DFT results

HSE06 run on TaRhRu (P63/mmc) finished: stiffness matrix element C33 = 520.0 GPa, stiffness matrix element C44 = 58.04 GPa, Hill-averaged Poisson ratio = 0.342, longitudinal wave speed c_L in a polycrystal = 5.378 km/s, transverse wave speed c_T in a polycrystalline solid = 2.638 km/s, elastic Debye temperature θ_D = 358.6 K
GGA-PBEsol run on TlYTe₂ (#160) finished: stiffness matrix element C33 = 65.44 GPa, stiffness matrix element C44 = 21.73 GPa, Hill-averaged Poisson ratio = 0.277, longitudinal wave speed c_L in a polycrystal = 2.950 km/s, transverse wave speed c_T in a polycrystalline solid = 1.639 km/s, elastic Debye temperature θ_D = 169.0 K
GGA-PBEsol run on PtNiCu2 (P4/mmm) finished: stiffness matrix element C33 = 262.8 GPa, stiffness matrix element C44 = 103.1 GPa, ħω_p (directional average) = 5.979 eV, unscreened plasma energy in the basal plane = 6.328 eV, ħω_p,c = 5.209 eV, (ρλ)_avg over directions = 6.706 10⁻¹⁶ Ω m²
GGA-PBEsol run on LaNaOSe (#129) finished: stiffness matrix element C33 = 86.39 GPa, stiffness matrix element C44 = 25.89 GPa, Hill-averaged Poisson ratio = 0.271, longitudinal wave speed c_L in a polycrystal = 4.435 km/s, transverse wave speed c_T in a polycrystalline solid = 2.485 km/s, elastic Debye temperature θ_D = 300.0 K
GGA-PBEsol run on CaPtGeSi2 (I4mm) finished: stiffness matrix element C33 = 175.6 GPa, stiffness matrix element C44 = 44.64 GPa, Hill-averaged Poisson ratio = 0.331, longitudinal wave speed c_L in a polycrystal = 4.860 km/s, transverse wave speed c_T in a polycrystalline solid = 2.442 km/s, elastic Debye temperature θ_D = 310.4 K
optPBE-vdW run on Pd₂AuIn (#123) finished: stiffness matrix element C33 = 176.6 GPa, stiffness matrix element C44 = 65.04 GPa, Hill-averaged Poisson ratio = 0.334, longitudinal wave speed c_L in a polycrystal = 3.957 km/s, transverse wave speed c_T in a polycrystalline solid = 1.976 km/s, elastic Debye temperature θ_D = 255.0 K
GGA-PBEsol run on ZrNi₂Cd₃ (#191) finished: stiffness matrix element C33 = 193.1 GPa, stiffness matrix element C44 = 51.98 GPa, Hill-averaged Poisson ratio = 0.352, longitudinal wave speed c_L in a polycrystal = 4.474 km/s, transverse wave speed c_T in a polycrystalline solid = 2.139 km/s, elastic Debye temperature θ_D = 276.8 K
GGA-PBEsol run on TaWMo₃ (#107) finished: stiffness matrix element C33 = 485.4 GPa, stiffness matrix element C44 = 113.3 GPa, ħω_p (directional average) = 6.572 eV, unscreened plasma energy in the basal plane = 6.717 eV, ħω_p,c = 6.271 eV, (ρλ)_avg over directions = 10.02 10⁻¹⁶ Ω m²
GGA-PBEsol run on Ba₂CuO₂I (#166) finished: stiffness matrix element C33 = 66.46 GPa, stiffness matrix element C44 = 13.74 GPa, Hill-averaged Poisson ratio = 0.349, longitudinal wave speed c_L in a polycrystal = 3.511 km/s, transverse wave speed c_T in a polycrystalline solid = 1.692 km/s, elastic Debye temperature θ_D = 189.2 K
GGA-PBEsol run on BaSrLi (I4mm) finished: stiffness matrix element C33 = 19.47 GPa, stiffness matrix element C44 = 10.47 GPa, ħω_p (directional average) = 2.715 eV, unscreened plasma energy in the basal plane = 2.969 eV, ħω_p,c = 2.116 eV, (ρλ)_avg over directions = 23.20 10⁻¹⁶ Ω m²
GGA-PBEsol run on Hf₃Ru₂Pd (#123) finished: stiffness matrix element C33 = 230.5 GPa, stiffness matrix element C44 = 73.95 GPa, Hill-averaged Poisson ratio = 0.340, longitudinal wave speed c_L in a polycrystal = 4.527 km/s, transverse wave speed c_T in a polycrystalline solid = 2.228 km/s, elastic Debye temperature θ_D = 289.9 K
GGA-PBEsol run on HfZrCS (#187) finished: stiffness matrix element C33 = 344.4 GPa, stiffness matrix element C44 = 159.1 GPa, Hill-averaged Poisson ratio = 0.215, longitudinal wave speed c_L in a polycrystal = 6.380 km/s, transverse wave speed c_T in a polycrystalline solid = 3.843 km/s, elastic Debye temperature θ_D = 515.9 K
GGA-PBEsol run on Hg2SnSiAs4 (I-42m) finished: stiffness matrix element C33 = 83.17 GPa, stiffness matrix element C44 = 31.65 GPa, Hill-averaged Poisson ratio = 0.333, longitudinal wave speed c_L in a polycrystal = 3.649 km/s, transverse wave speed c_T in a polycrystalline solid = 1.828 km/s, elastic Debye temperature θ_D = 206.1 K
HSE06 run on Rb4SnP2 (R-3m) finished: stiffness matrix element C33 = 12.96 GPa, stiffness matrix element C44 = 6.01 GPa, Hill-averaged Poisson ratio = 0.253, longitudinal wave speed c_L in a polycrystal = 2.507 km/s, transverse wave speed c_T in a polycrystalline solid = 1.441 km/s, elastic Debye temperature θ_D = 137.2 K
GGA-PBEsol run on TiRuGa (#189) finished: stiffness matrix element C33 = 258.4 GPa, stiffness matrix element C44 = 117.2 GPa, Hill-averaged Poisson ratio = 0.303, longitudinal wave speed c_L in a polycrystal = 6.092 km/s, transverse wave speed c_T in a polycrystalline solid = 3.236 km/s, elastic Debye temperature θ_D = 442.3 K
GGA-PBEsol run on ScGa₆AlN₈ (#111) finished: stiffness matrix element C33 = 252.8 GPa, stiffness matrix element C44 = 121.2 GPa, Hill-averaged Poisson ratio = 0.293, longitudinal wave speed c_L in a polycrystal = 7.447 km/s, transverse wave speed c_T in a polycrystalline solid = 4.031 km/s, elastic Debye temperature θ_D = 591.7 K
GGA-PBEsol run on Zn₂TiPbO₆ (#146) finished: stiffness matrix element C33 = 229.6 GPa, stiffness matrix element C44 = 54.99 GPa, Hill-averaged Poisson ratio = 0.338, longitudinal wave speed c_L in a polycrystal = 5.917 km/s, transverse wave speed c_T in a polycrystalline solid = 2.928 km/s, elastic Debye temperature θ_D = 437.4 K
GGA-PBEsol run on Zr₆C (#162) finished: stiffness matrix element C33 = 173.0 GPa, stiffness matrix element C44 = 42.03 GPa, max. Γ phonon freq. (computed cell) = 556.7 cm^-1, Hill-averaged Poisson ratio = 0.305, longitudinal wave speed c_L in a polycrystal = 5.127 km/s, transverse wave speed c_T in a polycrystalline solid = 2.715 km/s
GFN1-xTB (tight binding) run on PbGe7 (R3) finished: stiffness matrix element C33 = 84.87 GPa, stiffness matrix element C44 = 29.85 GPa, Hill-averaged Poisson ratio = 0.336, longitudinal wave speed c_L in a polycrystal = 3.828 km/s, transverse wave speed c_T in a polycrystalline solid = 1.901 km/s, elastic Debye temperature θ_D = 220.6 K
GGA-PBEsol run on K₂ZnO₂ (#139) finished: stiffness matrix element C33 = 99.17 GPa, stiffness matrix element C44 = 10.05 GPa, Hill-averaged Poisson ratio = 0.303, longitudinal wave speed c_L in a polycrystal = 4.301 km/s, transverse wave speed c_T in a polycrystalline solid = 2.284 km/s, elastic Debye temperature θ_D = 282.1 K
GGA-PBEsol run on In₃AlP₃Sb (#160) finished: stiffness matrix element C33 = 118.1 GPa, stiffness matrix element C44 = 26.97 GPa, Hill-averaged Poisson ratio = 0.292, theoretical Vickers hardness (H_v, empirical model) = 4.581 GPa, longitudinal wave speed c_L in a polycrystal = 4.710 km/s, transverse wave speed c_T in a polycrystalline solid = 2.551 km/s
GGA-PBEsol run on Pb₄HgTeSe₄ (#87) finished: stiffness matrix element C33 = 121.3 GPa, stiffness matrix element C44 = 14.06 GPa, Hill-averaged Poisson ratio = 0.357, longitudinal wave speed c_L in a polycrystal = 2.931 km/s, transverse wave speed c_T in a polycrystalline solid = 1.381 km/s, elastic Debye temperature θ_D = 151.9 K
GGA-PBEsol run on YRhInAl₄ (#123) finished: stiffness matrix element C33 = 190.5 GPa, stiffness matrix element C44 = 56.44 GPa, Hill-averaged Poisson ratio = 0.243, longitudinal wave speed c_L in a polycrystal = 5.813 km/s, transverse wave speed c_T in a polycrystalline solid = 3.385 km/s, elastic Debye temperature θ_D = 422.5 K
GGA-PBEsol run on La₂Pd₂SnAs (#187) finished: stiffness matrix element C33 = 90.94 GPa, stiffness matrix element C44 = 35.45 GPa, ħω_p (directional average) = 2.957 eV, unscreened plasma energy in the basal plane = 3.267 eV, ħω_p,c = 2.208 eV, (ρλ)_avg over directions = 24.39 10⁻¹⁶ Ω m²
GGA-PBEsol run on Z-phase TaCrN (#129) finished: stiffness matrix element C33 = 558.3 GPa, stiffness matrix element C44 = 137.8 GPa, Hill-averaged Poisson ratio = 0.258, longitudinal wave speed c_L in a polycrystal = 6.757 km/s, transverse wave speed c_T in a polycrystalline solid = 3.861 km/s, elastic Debye temperature θ_D = 576.7 K
rVV10 run on Ti4PtS5Se5 (P3m1) finished: stiffness matrix element C33 = 39.51 GPa, stiffness matrix element C44 = 13.14 GPa, Hill-averaged Poisson ratio = 0.251
GGA-PBEsol run on Y₃PdZn₂ (#123) finished: stiffness matrix element C33 = 109.0 GPa, stiffness matrix element C44 = 41.93 GPa, Hill-averaged Poisson ratio = 0.289, longitudinal wave speed c_L in a polycrystal = 4.405 km/s, transverse wave speed c_T in a polycrystalline solid = 2.398 km/s, elastic Debye temperature θ_D = 286.9 K
GGA-PBEsol run on HfMoGaC (P-3m1) finished: stiffness matrix element C33 = 288.7 GPa, stiffness matrix element C44 = 138.9 GPa, Hill-averaged Poisson ratio = 0.230, longitudinal wave speed c_L in a polycrystal = 5.690 km/s, transverse wave speed c_T in a polycrystalline solid = 3.368 km/s, elastic Debye temperature θ_D = 456.9 K
HSE06 run on Ti4Ga3 (P6/mmm) finished: stiffness matrix element C33 = 244.6 GPa, stiffness matrix element C44 = 107.3 GPa, Hill-averaged Poisson ratio = 0.177, longitudinal wave speed c_L in a polycrystal = 6.703 km/s, transverse wave speed c_T in a polycrystalline solid = 4.200 km/s, elastic Debye temperature θ_D = 551.3 K
GGA-PBEsol run on RbInC₂O₆ (#148) finished: stiffness matrix element C33 = 54.17 GPa, stiffness matrix element C44 = 16.20 GPa, Hill-averaged Poisson ratio = 0.312, longitudinal wave speed c_L in a polycrystal = 4.593 km/s, transverse wave speed c_T in a polycrystalline solid = 2.401 km/s, elastic Debye temperature θ_D = 331.4 K
GGA-PBEsol run on Cd₄SnTe₅ (#166) finished: stiffness matrix element C33 = 83.07 GPa, stiffness matrix element C44 = 28.57 GPa, Hill-averaged Poisson ratio = 0.299, longitudinal wave speed c_L in a polycrystal = 3.483 km/s, transverse wave speed c_T in a polycrystalline solid = 1.864 km/s, elastic Debye temperature θ_D = 204.9 K
GGA-PBEsol run on Ta₂Mo₅ (#139) finished: stiffness matrix element C33 = 429.6 GPa, stiffness matrix element C44 = 92.01 GPa, Hill-averaged Poisson ratio = 0.320, longitudinal wave speed c_L in a polycrystal = 5.660 km/s, transverse wave speed c_T in a polycrystalline solid = 2.914 km/s, elastic Debye temperature θ_D = 386.1 K